Calculated properties

Crystal & System & Theory & Remark & Transition level above valence band of amorphous SiO2 (+1/-1) [eV] & Transition level below conduction band of amorphous SiO2 (+1/-1) [eV] \\
\hline
a Si vacancy near the interface of SiO2 on 4H-SiC(1-100) & 5.6 Å into the 4H-SiC from interface 2, at a site bonded to 4 C & HSE06 & one site in one model; the defect moves or rebonds away from this site; this method missed its lab check & 4.56 & 2.91 \\